Calculations on *CH3CH(C)NCHCNC(CH2)CH2 + *O → *CH3CH(C)NCHCNC(CH)CH2 + *OH on Ni(111) with optB88-vdW//rev-vdW-DF2 (remark: the same calculation in rev-vdW-DF2 missed its lab check) yield an activation barrier from the separately adsorbed reactants of 1.81 eV.
Calculations on the reaction Cu(hfac)* + O* → Cu(CF3C(O)CC(CF3)O)* + OH* on Cu(111) (hfac: hexafluoroacetylacetonate) with RPBE//rev-vdW-DF2 yield an activation barrier from the separately adsorbed reactants of 2.45 eV.
Calculations on the step MoCl5* + Si* → MoCl4* + SiCl* on Mo(110) with a preadsorbed Si coverage of 10.7 nm⁻² (in-plane cell area 1.12 nm²) with RPBE//rev-vdW-DF2 (remark: an adsorbed state may be short-lived; it may split as it lands; the saddle has no imaginary mode on a rigid slab; the barrier may be too low, as DFT didn't follow the whole path; DFT didn't follow the whole path) yield an activation barrier from the separately adsorbed reactants of 0.86 eV.
With r2SCAN+rVV10//rev-vdW-DF2, we obtain for the reaction Rh(hfac)(CO)2* + O* → Rh(CF3C(O)CC(CF3)O)(CO)2* + OH* on Rh(111) (hfac: hexafluoroacetylacetonate) (remark: the same calculation in rev-vdW-DF2 missed its lab check; the slab's lower magnetic state isn't used) an activation barrier from the separately adsorbed reactants of 2.07 eV.
Calculations on the reaction Ti(CH3CH(CH2)CH3)Cl3* + H* → TiCl3* + CH3CH(CH3)CH3* on Al-terminated γ-TiAl(110) with RPBE//rev-vdW-DF2 (remark: a much lower path may exist) yield an activation barrier from the separately adsorbed reactants of 1.01 eV.
With rev-vdW-DF2, we obtain for the reaction WF6* + SiI3* → WF5* + SiFI3* on Si-terminated tetragonal WSi2(112) (remark: this method missed its lab check; DFT didn't follow the whole path; further bonds break past the saddle) an activation barrier from the separately adsorbed reactants of 0.87 eV.
With rev-vdW-DF2, we obtain for *CH2CCH2 + *O → *CH2CCH + *OH on Ir(211) (remark: this method missed its lab check) an activation barrier from the separately adsorbed reactants of 1.77 eV.
Calculations on the step from cyclo[C(CH(CH3)2)CH(O)CHC(CH2)CHCH]* and O* (initial state) to cyclo[C(C(CH3)2)CH(O)CHC(CH2)CHCH]* and OH* (final state) on the Ru(0001) facet with r2SCAN+rVV10//rev-vdW-DF2 (remark: the same calculation in rev-vdW-DF2 missed its lab check) yield an activation barrier from the separately adsorbed reactants of 1.83 eV.